DFT results

According to r2SCAN, a neutral vacancy on the O sublattice (VO) in ZrSi2O6 in C2/c, No. 15 (Wyckoff position 8f (0.14, 0.5, 0.96), in the O-rich limit) has an unrelaxed defect formation energy of 6.63 eV and a ΔM_tot of 0.0 μ_B. At the r2SCAN level, a (100) slab of Co5B16 in Pmma, No. 51 (a half layer of B termination above B) shows an outward displacement of the outermost B atoms relative to the slab centre of -0.11 Å. At the r2SCAN level, a neutral vacancy on the Al sublattice (VAl) in Y5PdAl4 in P4/mmm, No. 123 (Wyckoff site 2h, x = 0.5, y = 0.5, z = 0.1, aluminum-rich growth) shows an unrelaxed defect formation energy of 1.31 eV and a ΔM_tot of 0.0 μ_B. At the r²SCAN+rVV10 level, BiSiSe3 in R-3, No. 148 shows a monolayer electron affinity of 4.16 eV, a monolayer thickness t (top to bottom atomic plane) of 3.74 Å, a lattice strain on going from bulk to free-standing monolayer of -0.2 %, a center-to-center distance between adjacent layers in the bulk of 6.85 Å and a shortest distance between atoms in adjacent layers of 3.81 Å.